According to r2SCAN, Ca5Mn11BeZnP12 (P1) has a magnetic moment of 0.0 μB/atom. According to r2SCAN, Sn3Al2Ir3Ru3Ta5Li2 (C2, no. 5) has a magnetic moment of 0.0 μB/atom. According to r²SCANh, Cd15PtGe8Si8P32 (P-4, no. 81) has a magnetic moment of 0.0 μB/atom. At the r²SCAN+U level, Mo11CoBa12O48 (C2, no. 5) (remark: the magnetic order is undecided) shows a magnetic moment of 0.0 μB/atom. At the r2SCAN level, TiB (Immm) shows a magnetic moment of 0.0 μB/atom. According to r2SCAN, FeYB4 (Pbam, no. 55) (remark: the magnetic order is undecided) has a magnetic moment of 0.0 μB/atom. According to r2SCAN, LuCsF4 (Pmma, no. 51) has a magnetic moment of 0.0 μB/atom. According to r²SCANh, HgRb2H4 (Fddd, no. 70) has a magnetic moment of 0.0 μB/atom. According to r2SCAN, BaBe3O4 (P-62c) has a magnetic moment of 0.0 μB/atom. At the r²SCAN+rVV10 level, LiHCO3 (P21/c) shows a magnetic moment of 0.0 μB/atom. According to r²SCAN+rVV10, FeErHoB6 (Pbam, no. 55) (remark: 4f moments left out) has a magnetic moment of 0.0 μB/atom. At the r²SCAN+rVV10 level, BiIn2Te (R-3m, no. 166) shows a magnetic moment of 0.0 μB/atom. At the r²SCAN+rVV10 level, Nb2Hf7C8As2 (P-3m1, no. 164) shows a magnetic moment of 0.0 μB/atom. According to r2SCAN, Zr3GeN (Cmcm, no. 63) has a magnetic moment of 0.0 μB/atom. According to r2SCAN, Al2Sr2O5 (Ima2, no. 46) has a magnetic moment of 0.0 μB/atom. According to r²SCAN+rVV10, Ge17Se2 (P21/m, no. 11) has a magnetic moment of 0.0 μB/atom. According to r2SCAN, Ti6Sc2Co2Sr15O35 (P-1, no. 2) has a magnetic moment of 0.0 μB/atom. At the r2SCAN level, Nb3Ta2Te4 (C2/m, no. 12) shows a magnetic moment of 0.0 μB/atom. According to r2SCAN, Nb4Al4Sr7NaO24 (P-43m, no. 215) has a magnetic moment of 0.0 μB/atom. At the r2SCAN level, beta-Mg3As2 (P-3m1, no. 164) shows a magnetic moment of 0.0 μB/atom. According to r2SCAN, MgLa4Sb5 (I4/m, no. 87) has a magnetic moment of 0.0 μB/atom. At the r2SCAN level, Ti11NiO24 (Pmma, no. 51) shows a magnetic moment of 0.0 μB/atom. According to PBEsol, ordered Ba1.5Sr0.5Ge (P21/m, no. 11) has a magnetic moment of 0.0 μB/atom. At the r²SCAN+rVV10 level, TeSe3 (P3121, no. 152) shows a magnetic moment of 0.0 μB/atom.